Calculated properties

* Ga<sub>2</sub>Ge<sub>2</sub>O<sub>7</sub> (P2<sub>1</sub>/c, No. 14): PBEsol shear modulus (VRH average) 50.40 GPa, Hill-averaged Young's modulus 130.8 GPa, Poisson's ratio (Voigt–Reuss–Hill average) 0.298, longitudinal wave speed c<sub>L</sub> in a polycrystal 5.924 km/s, transverse elastic wave velocity in the polycrystal 3.178 km/s
* Cs4Co2SeS3F2 (Cm): PBEsol shear modulus (VRH average) 29.27 GPa, Hill-averaged Young's modulus 74.55 GPa, maximum zone-centre vibrational frequency of the computational cell 325.7 cm^-1, alloy formation enthalpy from the P-3m1 parent compounds Cs<sub>2</sub>CoS<sub>2</sub>F and Cs<sub>2</sub>CoSe<sub>2</sub>F 3.874 meV atom⁻¹, Poisson's ratio (Voigt–Reuss–Hill average) 0.273, longitudinal wave speed c<sub>L</sub> in a polycrystal 4.130 km/s
* Nb<sub>4</sub>CoIr<sub>3</sub>Pb<sub>4</sub> intermetallic (P-43m, No. 215): r2SCAN shear modulus (VRH average) 60.07 GPa, Hill-averaged Young's modulus 160.8 GPa, alloy formation enthalpy from the F-43m parent compounds NbIrPb and NbCoPb 7.937 meV atom⁻¹, Poisson's ratio (Voigt–Reuss–Hill average) 0.338, longitudinal wave speed c<sub>L</sub> in a polycrystal 4.416 km/s, transverse elastic wave velocity in the polycrystal 2.182 km/s
* ScGa<sub>2</sub>F<sub>9</sub> (scandium gallium fluoride) (P-3m1, No. 164): PBEsol shear modulus (VRH average) 51.31 GPa, Hill-averaged Young's modulus 133.4 GPa, maximum zone-centre vibrational frequency of the computational cell 673.4 cm^-1, transverse elastic wave velocity in the polycrystal 3.874 km/s, Debye temperature from elastic wave velocities 529.7 K
* Ni2CuAl4 (Amm2): PET-OMat-S (machine-learned potential) (remark: doubtful: the cell is unstable against strain in DFT) shear modulus (VRH average) 34.31 GPa, Hill-averaged Young's modulus 94.25 GPa, Poisson's ratio (Voigt–Reuss–Hill average) 0.373, longitudinal wave speed c<sub>L</sub> in a polycrystal 5.757 km/s, transverse elastic wave velocity in the polycrystal 2.587 km/s, Debye temperature from elastic wave velocities 366.0 K
* SrCaSiGeN2 (Pm): PET-OMat-S (machine-learned potential) shear modulus (VRH average) 41.05 GPa, Hill-averaged Young's modulus 103.8 GPa, maximum zone-centre vibrational frequency of the computational cell 851.3 cm^-1, Poisson's ratio (Voigt–Reuss–Hill average) 0.264, longitudinal wave speed c<sub>L</sub> in a polycrystal 5.531 km/s, transverse elastic wave velocity in the polycrystal 3.132 km/s
* Mg<sub>4</sub>ScSe<sub>5</sub> (magnesium scandium selenide) (I4/mmm, No. 139): PET-OMat-S (machine-learned potential) shear modulus (VRH average) 38.60 GPa, Hill-averaged Young's modulus 96.15 GPa, elastic modulus C<sub>11</sub> 116.1 GPa, elastic modulus C<sub>12</sub> 44.50 GPa, elastic modulus C<sub>13</sub> 32.79 GPa, elastic modulus C<sub>33</sub> 115.3 GPa
* Pt<sub>5</sub>AgZn<sub>6</sub> intermetallic (Cmmm, No. 65): PET-OMAD-S (machine-learned potential) shear modulus (VRH average) 61.36 GPa, Hill-averaged Young's modulus 164.5 GPa, Poisson's ratio (Voigt–Reuss–Hill average) 0.341, longitudinal wave speed c<sub>L</sub> in a polycrystal 4.189 km/s, transverse elastic wave velocity in the polycrystal 2.059 km/s, Debye temperature from elastic wave velocities 284.9 K